r2SCAN meta-GGA predicts that a dilute Ru impurity in Mo2N (I4_1/amd, tetragonal) (remark: it replaces Mo) has an E_sol at the solubility limit of 0.93 eV and a misfit volume ΔV of -0.8 Å³ per solute atom.
r2SCAN+rVV10 predicts that a dilute Si impurity in NiAs-type ScTe (remark: it replaces Te) has an E_sol at the solubility limit of 0.10 eV and a misfit volume ΔV of -6.0 Å³ per solute atom.
r2SCAN meta-GGA predicts that a dilute Bi impurity in KSbO3-type Ir3La3O11 (remark: it replaces La) has an E_sol at the solubility limit of -0.25 eV and a misfit volume ΔV of -0.9 Å³ per solute atom.
r2SCAN meta-GGA gives a dilute Ir impurity in C40 VSi2 (remark: it replaces V) an E_sol at the solubility limit of 0.88 eV and a misfit volume ΔV of 0.5 Å³ per solute atom.
r2SCAN meta-GGA gives a dilute Ti impurity in B2 RuSi (remark: it replaces Si) an E_sol at the solubility limit of 0.19 eV and a misfit volume ΔV of 3.3 Å³ per solute atom.
r2SCAN meta-GGA predicts that a dilute Au impurity in GaMg2Li (Fm-3m, cubic) (remark: it replaces Ga) has an E_sol at the solubility limit of -0.33 eV, a misfit volume ΔV of -4.0 Å³ per solute atom and a binding energy E_b of the most strongly bound adjacent solute–vacancy pair of -0.05 eV.
r2SCAN meta-GGA gives a dilute Si solute in Hf2Ga3 (Fdd2) (remark: it replaces Ga) an E_sol at the solubility limit of 0.21 eV and a misfit volume ΔV of -2.8 Å³ per solute atom.
r2SCAN meta-GGA gives a dilute O solute on C's site in Hf2C (Fd-3m) an E_sol at the solubility limit of 0.78 eV and a misfit volume ΔV of -2.8 Å³ per solute atom.
r2SCAN meta-GGA gives a dilute Si impurity in hP12-WB2 (P6_3/mmc, hexagonal) (remark: it replaces B) an E_sol at the solubility limit of 1.72 eV and a misfit volume ΔV of 7.1 Å³ per solute atom.
r2SCAN meta-GGA predicts that a dilute Te impurity in anti-CdI2-type Ti2O (remark: it replaces Ti) has an E_sol at the solubility limit of 3.16 eV and a misfit volume ΔV of 10.3 Å³ per solute atom.
r2SCAN meta-GGA predicts that a dilute Ta impurity in η-Sn4Au (Ccce, orthorhombic) (remark: it replaces Au) has an E_sol at the solubility limit of 1.07 eV and a misfit volume ΔV of -1.6 Å³ per solute atom.
r2SCAN+rVV10 predicts that a dilute Sc impurity in In2SbAs (P-4m2, tetragonal) (remark: it replaces In) has an E_sol at the solubility limit of 1.53 eV and a misfit volume ΔV of -0.3 Å³ per solute atom.
r2SCAN meta-GGA gives a dilute Mo solute in Cu3Sn (P63/mmc) (remark: it replaces Cu) an E_sol at the solubility limit of 1.41 eV and a misfit volume ΔV of 5.8 Å³ per solute atom.
r2SCAN meta-GGA predicts that a dilute Si impurity in Pd2CaP2 (I4/mmm, tetragonal) (remark: it replaces P) has an E_sol at the solubility limit of 0.32 eV and a misfit volume ΔV of 1.5 Å³ per solute atom.
r2SCAN+rVV10 predicts that a dilute Ge impurity in Td-IrTaTe4 (remark: it replaces Te) has an E_sol at the solubility limit of 0.81 eV and a misfit volume ΔV of -1.8 Å³ per solute atom.
r2SCAN meta-GGA predicts that a dilute Pt impurity in Al3Ti (I4/mmm, tetragonal) (remark: it replaces Al) has an E_sol at the solubility limit of 0.44 eV and a misfit volume ΔV of -0.5 Å³ per solute atom.
r2SCAN meta-GGA gives a dilute Ag solute in TiB (Pnma) (remark: it replaces Ti) an E_sol at the solubility limit of 3.03 eV and a misfit volume ΔV of 1.1 Å³ per solute atom.
r2SCAN meta-GGA gives a dilute Se impurity in In2PdCa (Cmcm, orthorhombic) (remark: it replaces In) an E_sol at the solubility limit of 2.56 eV and a misfit volume ΔV of 1.6 Å³ per solute atom.
r2SCAN meta-GGA gives dilute boron incorporated on the silicon sublattice (B_Si) in Ti4GeSi7 (I2_12_12_1, orthorhombic) an E_sol at the solubility limit of 2.56 eV and a misfit volume ΔV of -5.9 Å³ per solute atom.
r2SCAN meta-GGA predicts that a dilute Sr solute on Mo's site in Mo2C (Pbcn) has an E_sol at the solubility limit of 3.80 eV and a misfit volume ΔV of 11.6 Å³ per solute atom.
r2SCAN meta-GGA predicts that a dilute Ca solute in SrMg4Sn2 (P42/mnm) (remark: it replaces Sr) has an E_sol at the solubility limit of 0.27 eV and a misfit volume ΔV of -6.8 Å³ per solute atom.
r2SCAN meta-GGA predicts that a dilute Rh impurity in B2 AlNi (remark: it replaces Ni) has an E_sol at the solubility limit of 0.25 eV and a misfit volume ΔV of 3.8 Å³ per solute atom.
r2SCAN meta-GGA gives a dilute Cu impurity in Mn6Ge2B (P-62m, hexagonal) (remark: it replaces Mn) an E_sol at the solubility limit of 0.69 eV and a misfit volume ΔV of -1.5 Å³ per solute atom.
r2SCAN meta-GGA predicts that a dilute Co solute in Cu2GeS3 (Imm2) (remark: it replaces Ge) has an E_sol at the solubility limit of 0.51 eV, a misfit volume ΔV of -5.9 Å³ per solute atom and a μ_solute of 2.1 μ_B.